DFT results

PBEsol gives the (010) surface of Ga3Al2As4Sb (space group Cm) (6.1 Å film) an E_surf of 0.73 J m⁻². PBEsol gives the (11-20) surface of BeCd2ZnS4 (space group R3m) (5.8 Å film) an E_surf of 0.39 J m⁻². r2SCAN gives the (001) surface of Hf2Ni3Cu4 (space group C2/m) (12.0 Å film) an E_surf of 1.81 J m⁻². PBEsol gives a (010)-oriented URuB₄ surface (space group Cmmm) (14.0 Å film) an E_surf of 3.19 J m⁻².